| Compound | Symmetry | System | Method | Result |
|---|---|---|---|---|
| NaS (disodium disulfide) | #160 | in the NaSe lattice | HSE06 | theoretical direct gap E_g,dir 2.183 eV |
| ordered Na₂S₀.₅Se₀.₅ | #123 | - | HSE06 | theoretical electronic band gap 3.23 eV |
| Pt₂Ag₃ | #166 | - | r²SCAN | density of states N(E) averaged over approximately E_F ± 0.2 eV 0.363 states/eV per atom |
| Ir₄P₄Te₃S | #146 | - | r²SCAN | frequency of the lowest Γ-point optical mode (negative values denote imaginary frequencies) 106.6 cm-1 |
| ScZr₂Mg | #119 | - | HSE06 | frequency of the lowest Γ-point optical mode (negative values denote imaginary frequencies) 64.77 cm-1 |
| MnCoPtNi | #47 | (001) plane strained biaxially by +1.5%, remaining dimensions unchanged | PBEsol+DMFT | long-time d-shell moment in the paramagnet (maximum over sites) 3.784 Bohr magnetons; largest unscreened (instantaneous) d-shell local moment 3.908 Bohr magnetons |
| Co₂FePb | #225 | - | PBEsol+SOC | magnetization M 1.42 Bohr magnetons per atom |
| PtTe₅ | #10 | - | HSEsol | frequency of the lowest Γ-point optical mode (negative values denote imaginary frequencies) 31.38 cm-1 |